Computed values

Crystal; Case; Method; Remark; Ground-state q_Bader(Co) [e]; net Bader charge of the core-ionized cobalt atom, core-hole charge included [e]; Screening electrons gained by the adsorbate with the core hole (Bader count, which overstates charge transfer); Initial-state ΔBE(Co 2p3/2) range across like atoms (max − min) [eV]
bare β-Si3N4(0001); "Co atom (in C12H9Co2O6; bonded to 5 C and Co; one of 2 alike) of reacted dicobalt hexacarbonyl tert-butylacetylene (split into C12H9Co2O6 (on N and Si) and H (on N)), coverage 0.67 per nm²"; r²SCAN on r²SCAN+rVV10 geometries; "the surface is metastable, as it has a lower form; other products may be lower"; 0.60; 0.41; 0.28; 0.07